Calculated properties

HSE06 gives the (11-20) surface of SrPtO3 in R-3 (8.3 Å film) a VBM depth below vacuum of 5.54 eV.